Calculated properties

FeIr2Zn (space group P4/mmm) by DFT (PBEsol) → DOS near E_F (about ±0.4 eV) 0.924 states/eV per atom, maximum spin magnetic moment on a single atom 2.162 μB, orbital contribution to the magnetic moment of the most magnetic element 0.084 μB
BiY2FeO6 (space group R3) by r²SCANh (remark: not the ground state) → maximum spin magnetic moment on a single atom 4.095 μB